{"compound": "LiAgGeO2", "space_group": "P42/mnm", "method": "DFT-r2SCAN", "volume [Å³ per atom]": 15.8}
{"compound": "CuFe3O6", "space_group": "Ia-3", "method": "DFT-HSE06", "volume [Å³ per atom]": 10.2}
{"compound": "monoclinic MgV6S12", "space_group": "P2_1/m, monoclinic", "method": "DFT-r2SCAN", "volume [Å³ per atom]": 18.5}
{"compound": "tetragonal V3Cr5Ag2", "space_group": "P4mm, tetragonal", "method": "DFT-r2SCAN", "volume [Å³ per atom]": 14.2}
{"compound": "rhombohedral MgSi3S2", "space_group": "R-3m, rhombohedral", "method": "DFT-r2SCAN", "volume [Å³ per atom]": 20.0}
{"compound": "trigonal Nb4V3Mn11", "space_group": "P-3m1, trigonal", "method": "DFT-PBEsol", "volume [Å³ per atom]": 12.5}
{"compound": "rhombohedral Rh2Si3S3", "space_group": "R-3, rhombohedral", "method": "DFT-r2SCAN", "volume [Å³ per atom]": 16.9}
{"compound": "monoclinic Cs2Au2HgBi2", "space_group": "C2/m, monoclinic", "method": "HSEsol", "volume [Å³ per atom]": 45.6}